Computed values

At the DFT (PBE) level, MgRu6As2P2 (Amm2, orthorhombic) (+1% biaxial strain in the (001) plane) shows a volume of 15 Å³/atom.